DFT results

NiTc₂O₈ (#147); r2SCAN+U; incompressibility 16 GPa
EuGe₁₅SiTe₃₁ (#1); r2SCAN+rVV10; ΔEf -0.1 eV atom⁻¹